First-principles data

PET-OMat-S (machine-learned potential) gives Sn3Fe6TiHf2 in No. 71 a transverse speed of sound in a polycrystal of 3.150 km/s and an elastic Debye temperature of 427.1 K.
PET-OMAD-S (machine-learned potential) gives Pt5PdHf2 in No. 139 a transverse speed of sound in a polycrystal of 2.394 km/s and an elastic Debye temperature of 317.3 K.